DFT results

Crystal; Space group; System; Functional; Remark; Result
orthorhombic zirconium disilicide; Cmcm; 0.2 at.% excess Zr; r2SCAN + transition-state theory with r2SCAN vibrations; "this method missed its lab check on diffusion in compounds; a lower path may exist"; "Arrhenius activation energy at 300 °C of the net-transport (not tracer) diffusivity of Si (along c) 0.37 eV; log10 of the net-transport (not tracer) diffusivity of Si in cm²/s at 100 °C (along c) -9.8; log10 of the net-transport (not tracer) diffusivity of Si in cm²/s at 300 °C (along c) -8.1; log10 of the net-transport (not tracer) diffusivity of Si in cm²/s at 400 °C (along c) -7.6; prefactor of the net-transport (not tracer) diffusivity of Si (along c) 1e-05 cm²/s; activation volume of the net-transport (not tracer) diffusivity of Si (along c) 0.04 atomic volumes"
orthorhombic zirconium monosilicide; Cmcm; stoichiometric crystal; RPBE + transition-state theory with r2SCAN vibrations; "the same calculation in r2SCAN missed its lab check on diffusion in compounds; a lower path may exist"; "Arrhenius activation energy at 300 °C of the net-transport (not tracer) diffusivity of Si (along b) 6.35 eV; log10 of the net-transport (not tracer) diffusivity of Si in cm²/s at 100 °C (along b) -84.7; log10 of the net-transport (not tracer) diffusivity of Si in cm²/s at 300 °C (along b) -54.8; log10 of the net-transport (not tracer) diffusivity of Si in cm²/s at 400 °C (along b) -46.5"
hexagonal dipalladium silicide; P-62m; stoichiometric crystal; r2SCAN + transition-state theory with r2SCAN vibrations; "this method missed its lab check on diffusion in compounds; a lower path may exist; may depend on the cell's size; the crystal distorts easily, so it may depend on the cell"; "Arrhenius activation energy at 300 °C of the net-transport (not tracer) diffusivity of Si (in the basal plane) 3.07 eV; activation volume of the net-transport (not tracer) diffusivity of Si (in the basal plane) 1.51 atomic volumes"
TiSi2; Cmcm; 0.2 at.% excess Si; PBEsol + transition-state theory with r2SCAN vibrations; "the same calculation in r2SCAN missed its lab check on diffusion in compounds; leaves out a mechanism that could be faster; a lower path may exist"; "Arrhenius activation energy at 300 °C of the net-transport (not tracer) diffusivity of Si (along a) 2.25 eV; log10 of the net-transport (not tracer) diffusivity of Si in cm²/s at 100 °C (along a) -30.5; log10 of the net-transport (not tracer) diffusivity of Si in cm²/s at 300 °C (along a) -19.9; log10 of the net-transport (not tracer) diffusivity of Si in cm²/s at 400 °C (along a) -17.0"
orthorhombic yttrium monosilicide; Cmcm; stoichiometric crystal; RPBE + transition-state theory with r2SCAN vibrations; "the same calculation in r2SCAN missed its lab check on diffusion in compounds; a lower path may exist"; "Arrhenius activation energy at 300 °C of the net-transport (not tracer) diffusivity of Si (along b) 4.14 eV; log10 of the net-transport (not tracer) diffusivity of Si in cm²/s at 100 °C (along b) -55.2; log10 of the net-transport (not tracer) diffusivity of Si in cm²/s at 300 °C (along b) -35.7; log10 of the net-transport (not tracer) diffusivity of Si in cm²/s at 400 °C (along b) -30.3"
orthorhombic hafnium disilicide; Cmcm; stoichiometric crystal; RPBE + transition-state theory with r2SCAN vibrations; "the same calculation in r2SCAN missed its lab check on diffusion in compounds; a lower path may exist"; "Arrhenius activation energy at 300 °C of the net-transport (not tracer) diffusivity of Si (along a) 1.93 eV; log10 of the net-transport (not tracer) diffusivity of Si in cm²/s at 100 °C (along a) -27.6; log10 of the net-transport (not tracer) diffusivity of Si in cm²/s at 300 °C (along a) -18.5; log10 of the net-transport (not tracer) diffusivity of Si in cm²/s at 400 °C (along a) -16.0"
TiSi; Pnma; stoichiometric crystal; PBEsol + transition-state theory with r2SCAN vibrations; "the same calculation in r2SCAN missed its lab check on diffusion in compounds; leaves out a mechanism that could be faster; a lower path may exist"; "Arrhenius activation energy at 300 °C of the net-transport (not tracer) diffusivity of Si (along a) 4.84 eV; log10 of the net-transport (not tracer) diffusivity of Si in cm²/s at 100 °C (along a) -64.9; log10 of the net-transport (not tracer) diffusivity of Si in cm²/s at 300 °C (along a) -42.1; log10 of the net-transport (not tracer) diffusivity of Si in cm²/s at 400 °C (along a) -35.7"
W5Si3; I4/mcm; 0.2 at.% excess Si; PBEsol + transition-state theory with r2SCAN vibrations; "the same calculation in r2SCAN missed its lab check on diffusion in compounds; leaves out a mechanism that could be faster; a lower path may exist"; "Arrhenius activation energy at 300 °C of the net-transport (not tracer) diffusivity of Si (along c) 2.98 eV; log10 of the net-transport (not tracer) diffusivity of Si in cm²/s at 100 °C (along c) -40.0; log10 of the net-transport (not tracer) diffusivity of Si in cm²/s at 300 °C (along c) -26.0; log10 of the net-transport (not tracer) diffusivity of Si in cm²/s at 400 °C (along c) -22.1"
orthorhombic nickel monosilicide; Pnma; 0.2 at.% excess Si; PBEsol + transition-state theory with r2SCAN vibrations; "the same calculation in r2SCAN missed its lab check on diffusion in compounds; a lower path may exist"; "Arrhenius activation energy at 300 °C of the net-transport (not tracer) diffusivity of Si (along c) 2.15 eV; log10 of the net-transport (not tracer) diffusivity of Si in cm²/s at 100 °C (along c) -33.9; log10 of the net-transport (not tracer) diffusivity of Si in cm²/s at 300 °C (along c) -23.6; log10 of the net-transport (not tracer) diffusivity of Si in cm²/s at 400 °C (along c) -20.8"
hexagonal niobium disilicide; P6222; stoichiometric crystal; RPBE + transition-state theory with r2SCAN vibrations; "the same calculation in r2SCAN missed its lab check on diffusion in compounds; a lower path may exist"; "Arrhenius activation energy at 300 °C of the net-transport (not tracer) diffusivity of Si (in the basal plane) 2.68 eV; log10 of the net-transport (not tracer) diffusivity of Si in cm²/s at 100 °C (in the basal plane) -37.8; log10 of the net-transport (not tracer) diffusivity of Si in cm²/s at 300 °C (in the basal plane) -25.1; log10 of the net-transport (not tracer) diffusivity of Si in cm²/s at 400 °C (in the basal plane) -21.6"
hexagonal pentatitanium trisilicide; P63/mcm; stoichiometric crystal; PBEsol + transition-state theory with r2SCAN vibrations; "the same calculation in r2SCAN missed its lab check on diffusion in compounds; a lower path may exist"; "Arrhenius activation energy at 300 °C of the net-transport (not tracer) diffusivity of Si (in the basal plane) 6.05 eV; log10 of the net-transport (not tracer) diffusivity of Si in cm²/s at 100 °C (in the basal plane) -79.4; log10 of the net-transport (not tracer) diffusivity of Si in cm²/s at 300 °C (in the basal plane) -50.9; log10 of the net-transport (not tracer) diffusivity of Si in cm²/s at 400 °C (in the basal plane) -43.0"
LuSi; Cmcm; stoichiometric crystal; RPBE + transition-state theory with r2SCAN vibrations; "the same calculation in r2SCAN missed its lab check on diffusion in compounds; a lower path may exist"; "Arrhenius activation energy at 300 °C of the net-transport (not tracer) diffusivity of Si (along c) 2.62 eV; log10 of the net-transport (not tracer) diffusivity of Si in cm²/s at 100 °C (along c) -36.5; log10 of the net-transport (not tracer) diffusivity of Si in cm²/s at 300 °C (along c) -24.2; log10 of the net-transport (not tracer) diffusivity of Si in cm²/s at 400 °C (along c) -20.7"
tetragonal lanthanum disilicide; I41/amd; stoichiometric crystal; r2SCAN + transition-state theory with r2SCAN vibrations; "this method missed its lab check on diffusion in compounds; leaves out a mechanism that could be faster; a lower path may exist"; "Arrhenius activation energy at 300 °C of the net-transport (not tracer) diffusivity of Si (along c) 1.40 eV; log10 of the net-transport (not tracer) diffusivity of Si in cm²/s at 100 °C (along c) -20.8; log10 of the net-transport (not tracer) diffusivity of Si in cm²/s at 300 °C (along c) -14.1; log10 of the net-transport (not tracer) diffusivity of Si in cm²/s at 400 °C (along c) -12.3; prefactor of the net-transport (not tracer) diffusivity of Si (along c) 0.02 cm²/s; activation volume of the net-transport (not tracer) diffusivity of Si (along c) 0.57 atomic volumes"
orthorhombic calcium monosilicide; Cmcm; 0.2 at.% excess Si; PBEsol + transition-state theory with r2SCAN vibrations; "the same calculation in r2SCAN missed its lab check on diffusion in compounds; a lower path may exist"; "Arrhenius activation energy at 300 °C of the net-transport (not tracer) diffusivity of Si (along b) 1.47 eV; log10 of the net-transport (not tracer) diffusivity of Si in cm²/s at 100 °C (along b) -23.5; log10 of the net-transport (not tracer) diffusivity of Si in cm²/s at 300 °C (along b) -17.1; log10 of the net-transport (not tracer) diffusivity of Si in cm²/s at 400 °C (along b) -15.0"
tetragonal dihafnium silicide; I4/mcm; 0.2 at.% excess Hf; RPBE + transition-state theory with r2SCAN vibrations; "the same calculation in r2SCAN missed its lab check on diffusion in compounds; a lower path may exist"; "Arrhenius activation energy at 300 °C of the net-transport (not tracer) diffusivity of Si (along c) 1.86 eV; log10 of the net-transport (not tracer) diffusivity of Si in cm²/s at 100 °C (along c) -27.7; log10 of the net-transport (not tracer) diffusivity of Si in cm²/s at 300 °C (along c) -18.9; log10 of the net-transport (not tracer) diffusivity of Si in cm²/s at 400 °C (along c) -16.5"
orthorhombic hafnium monosilicide; Pnma; 0.2 at.% excess Hf; PBEsol + transition-state theory with r2SCAN vibrations; "the same calculation in r2SCAN missed its lab check on diffusion in compounds; a lower path may exist"; "Arrhenius activation energy at 300 °C of the net-transport (not tracer) diffusivity of Si (along c) 3.54 eV; log10 of the net-transport (not tracer) diffusivity of Si in cm²/s at 100 °C (along c) -50.6; log10 of the net-transport (not tracer) diffusivity of Si in cm²/s at 300 °C (along c) -33.9; log10 of the net-transport (not tracer) diffusivity of Si in cm²/s at 400 °C (along c) -29.3"
cubic cobalt monosilicide; P213; 0.2 at.% excess Co; r2SCAN + transition-state theory with r2SCAN vibrations; "this method missed its lab check on diffusion in compounds; a lower path may exist"; "Arrhenius activation energy at 300 °C of the net-transport (not tracer) diffusivity of Si 1.90 eV; activation volume of the net-transport (not tracer) diffusivity of Si 1.15 atomic volumes"
tetragonal ditantalum silicide; I4/mcm; stoichiometric crystal; PBEsol + transition-state theory with r2SCAN vibrations; "the same calculation in r2SCAN missed its lab check on diffusion in compounds; a lower path may exist"; "Arrhenius activation energy at 300 °C of the net-transport (not tracer) diffusivity of Si (along c) 3.90 eV; log10 of the net-transport (not tracer) diffusivity of Si in cm²/s at 100 °C (along c) -53.0; log10 of the net-transport (not tracer) diffusivity of Si in cm²/s at 300 °C (along c) -34.6; log10 of the net-transport (not tracer) diffusivity of Si in cm²/s at 400 °C (along c) -29.5"
orthorhombic iridium monosilicide; Pnma; 0.2 at.% excess Si; PBEsol + transition-state theory with r2SCAN vibrations; "the same calculation in r2SCAN missed its lab check on diffusion in compounds; the perfect crystal would probably distort at 0 K; a lower path may exist; the crystal distorts easily, so it may depend on the cell; may not be converged with the cell's size"; "Arrhenius activation energy at 300 °C of the net-transport (not tracer) diffusivity of Si (along a) 2.72 eV; log10 of the net-transport (not tracer) diffusivity of Si in cm²/s at 100 °C (along a) -38.4; log10 of the net-transport (not tracer) diffusivity of Si in cm²/s at 300 °C (along a) -25.6; log10 of the net-transport (not tracer) diffusivity of Si in cm²/s at 400 °C (along a) -22.1"
tetragonal dizirconium silicide; I4/mcm; stoichiometric crystal; PBEsol + transition-state theory with r2SCAN vibrations; "the same calculation in r2SCAN missed its lab check on diffusion in compounds; a lower path may exist"; "Arrhenius activation energy at 300 °C of the net-transport (not tracer) diffusivity of Si (in the basal plane) 5.29 eV; log10 of the net-transport (not tracer) diffusivity of Si in cm²/s at 100 °C (in the basal plane) -70.9; log10 of the net-transport (not tracer) diffusivity of Si in cm²/s at 300 °C (in the basal plane) -46.0; log10 of the net-transport (not tracer) diffusivity of Si in cm²/s at 400 °C (in the basal plane) -39.1"
tetragonal pentamolybdenum trisilicide; I4/mcm; 0.2 at.% excess Si; PBEsol + transition-state theory with r2SCAN vibrations; "the same calculation in r2SCAN missed its lab check on diffusion in compounds; a lower path may exist"; "Arrhenius activation energy at 300 °C of the net-transport (not tracer) diffusivity of Si (along c) 3.46 eV; log10 of the net-transport (not tracer) diffusivity of Si in cm²/s at 100 °C (along c) -45.7; log10 of the net-transport (not tracer) diffusivity of Si in cm²/s at 300 °C (along c) -29.4; log10 of the net-transport (not tracer) diffusivity of Si in cm²/s at 400 °C (along c) -24.9"
NiSi2; Fm-3m; stoichiometric crystal; r2SCAN + transition-state theory with r2SCAN vibrations; "this method missed its lab check on diffusion in compounds; which defect holds an off-stoichiometry is unsure; leaves out a mechanism that could be faster"; "Arrhenius activation energy at 300 °C of the net-transport (not tracer) diffusivity of Si 2.00 eV; log10 of the net-transport (not tracer) diffusivity of Si in cm²/s at 100 °C -28.1; log10 of the net-transport (not tracer) diffusivity of Si in cm²/s at 300 °C -18.7; log10 of the net-transport (not tracer) diffusivity of Si in cm²/s at 400 °C -16.1; prefactor of the net-transport (not tracer) diffusivity of Si 0.08 cm²/s; activation volume of the net-transport (not tracer) diffusivity of Si 0.60 atomic volumes"
orthorhombic dinickel silicide; Pnma; 0.2 at.% excess Ni; RPBE + transition-state theory with r2SCAN vibrations; "the same calculation in r2SCAN missed its lab check on diffusion in compounds; a lower path may exist"; "Arrhenius activation energy at 300 °C of the net-transport (not tracer) diffusivity of Si (along a) 2.24 eV; log10 of the net-transport (not tracer) diffusivity of Si in cm²/s at 100 °C (along a) -32.5; log10 of the net-transport (not tracer) diffusivity of Si in cm²/s at 300 °C (along a) -22.0; log10 of the net-transport (not tracer) diffusivity of Si in cm²/s at 400 °C (along a) -19.1"
orthorhombic Rh2Si; Pnma; 0.2 at.% excess Rh; PBEsol + transition-state theory with r2SCAN vibrations; "the same calculation in r2SCAN missed its lab check on diffusion in compounds; a lower path may exist"; "Arrhenius activation energy at 300 °C of the net-transport (not tracer) diffusivity of Si (along a) 3.40 eV; log10 of the net-transport (not tracer) diffusivity of Si in cm²/s at 100 °C (along a) -48.5; log10 of the net-transport (not tracer) diffusivity of Si in cm²/s at 300 °C (along a) -32.6; log10 of the net-transport (not tracer) diffusivity of Si in cm²/s at 400 °C (along a) -28.2"